First-principles data

| Crystal | Theory | Remark | Result |
|---|---|---|---|
| amorphous La–Si–Hf–O–N (27.3 at.% La, 8.5 at.% Si, 6.8 at.% Hf, 28.7 at.% O and 28.7 at.% N) | r2SCAN+rVV10 | a learned potential made the glass | mass density 6.343 g/cm3; elastic modulus 94.2 GPa; average cation coordination number 5.61; average bond length 2.348 angstrom; formation energy -2.53 eV per atom |
| amorphous Zn–Ge–Ga–Hf–O (16.8 at.% Zn, 11.6 at.% Ge, 6.4 at.% Ga, 5.2 at.% Hf and 60 at.% O) | r2SCAN+rVV10 | a learned potential made the glass | mass density 5.788 g/cm3; elastic modulus 103 GPa; average cation coordination number 4.67; average bond length 1.938 angstrom; formation energy -2.04 eV per atom |
| amorphous Co56P19Ge14Zr11 | r²SCAN | a learned potential made the glass | mass density 7.744 g/cm3; mean coordination number (MCN) 11.2; average bond length 2.584 angstrom; formation energy -0.323 eV per atom |
| amorphous Zn–Sn–Ga–O (15.9 at.% Zn, 12.6 at.% Sn, 12.2 at.% Ga and 59.3 at.% O) | r2SCAN+rVV10 | a learned potential made the glass | mass density 5.905 g/cm3; elastic modulus 113 GPa; average cation coordination number 4.90; average bond length 1.995 angstrom; formation energy -1.77 eV per atom |